Ta3O7F (Cmmm), (131) slab, top layer half a plane of OF, then 2 O
functional: DFT (r2SCAN)
outer atoms move out from slab middle (F): 0.65 Å
outer atoms move out from slab middle (O): -0.14 Å

CaSrO (36.9% Ca) (Fm-3m), disordered solid solution
functional: DFT (r2SCAN)
volume: 16 Å³/atom